Calculations on vacant O site near the junction of Si2N2O with the (001) surface of Si (d = 1.8 Å from interface 2 into a-Si2N2O, local coordination 2 × Si) with DFT-HSE06 (remark: one site in one model; one charge is only metastable; the defect moves or rebonds away from this site; its rebonding leaves an atom further out short of a bond; this method missed its lab check) yield a trap energy ET − EV for the +2/+1 transition, referenced to the Si valence band of -0.76 eV, a depth of the (+2/+1) transition level below the Si conduction band edge of 1.88 eV, a +2/+1 trap level above the valence band edge of amorphous Si2N2O of 0.96 eV and a trap level (+2/+1) below EC of a-Si2N2O of 4.05 eV. With DFT-r2SCAN, we obtain for an undercoordinated Si site (one dangling bond, three bonds to Si) occupied by B instead of Si near the interface between a film of Al2O3 and its Si(001) substrate (0.9 Å below the upper Al2O3/Si(001) interface (interface 1), in the Si) (remark: one site in one model; one charge is only metastable; the same calculation in HSE06 missed its lab check) a trap energy ET − EV for the -1/-2 transition, referenced to the Si valence band of 1.22 eV. With HISS, we obtain for an O vacancy near the interface of HfO2/SiO2 on Si(001) (2.3 Å into the amorphous SiO2 from interface 3, the second interface of SiO2 with HfO2, at a site bonded to 2 Si) (remark: one site in one model; one charge is only metastable; not converged with the cell's size; the same calculation in HSE06 missed its lab check) a trap energy ET − EV for the +1/0 transition, referenced to the Si valence band of -0.83 eV. With TASK, we obtain for a silicon vacancy (V_Si) in the vicinity of the Si(001)-Si4O5N2 interface (0.6 Å deep in the Si from interface 2, site with 2 O and 2 Si bonds) (remark: one site in one model; a metastable level in HSE06; a nearby site is lower; a lower state of another sort isn't counted; the defect moves or rebonds away from this site; includes a wider rearrangement of the stack; its rebonding leaves an atom further out short of a bond; the same calculation in HSE06 missed its lab check) a trap energy ET − EV for the -1/-2 transition, referenced to the Si valence band of 0.83 eV. Calculations on a Si vacancy near the interface of Si3N4 on Si(111) (0.7 Å into the Si from interface 1, at a site bonded to 1 N + 3 Si) with TASK (remark: one site in one model; a nearby site is lower; a lower state of another sort isn't counted; the defect moves or rebonds away from this site; includes a wider rearrangement of the stack; the same calculation in HSE06 missed its lab check) yield a trap energy ET − EV for the +1/0 transition, referenced to the Si valence band of 0.04 eV. Calculations on an O vacancy near the interfaces of ZrO2 over SiO2 on Si(001) (a-SiO2, 0.8 Å from interface 3, the 2nd SiO2/ZrO2 interface, 1 Si + 2 Zr nearest neighbours) with HISS (remark: one site in one model; one charge is only metastable; a nearby site is lower; a lower state of another sort isn't counted; the same calculation in HSE06 missed its lab check) yield a trap energy ET − EV for the 0/-1 transition, referenced to the Si valence band of 1.57 eV. With DFT-r2SCAN, we obtain for phosphorus substituting for silicon with added hydrogen close to the interface between HfO2 and Si(001) (0.4 Å below the upper HfO2/Si(001) interface (interface 1), in the Si) (remark: one site in one model; one charge is only metastable; the passivant doesn't stay bonded at the defect; includes a wider rearrangement of the stack; the same calculation in HSE06 missed its lab check) a trap energy ET − EV for the +2/+1 transition, referenced to the Si valence band of 0.86 eV, a trap energy ET − EV for the +1/0 transition, referenced to the Si valence band of -0.79 eV, a trap energy ET − EV for the 0/-1 transition, referenced to the Si valence band of 1.95 eV and a trap energy ET − EV for the -1/-2 transition, referenced to the Si valence band of -1.25 eV. Calculations on Pt_Si near the SiO2/Si(001) interface (in the silicon, 3.6 Å away from interface 1) with HISS (remark: one site in one model) yield a trap energy ET − EV for the +1/0 transition, referenced to the Si valence band of 0.06 eV and a trap energy ET − EV for the 0/-1 transition, referenced to the Si valence band of 1.02 eV.